{"formula": "hexagonal GaN", "case": "substitutional potassium impurity at the gallium site, charge -2", "xc": "DFT (PBEsol)", "d_K–N (3 nearest N) [Å]": 2.36, "K–N stretching force constant for the 3 nearest N neighbors [eV/Å²]": 6.3, "4th shortest K–N interatomic distance [Å]": 2.40, "bond-stretching force constant k between K and its 4th closest N atom [eV/Å²]": 5.7}